{"compound": "ScZrBi", "system": "(001) film, about 8 Å thick (on the ordered crystal's own axes), with Hf for the outermost Sc", "method": "PBEsol", "calculated bandgap [eV]": 0.00}